Calculated properties

Q: What does GFN1-xTB (tight binding) give for ZrS2 [P42/nmc]?
A: The total-energy difference E − E_Fm$\bar{3}$m is -31.32 meV per atom.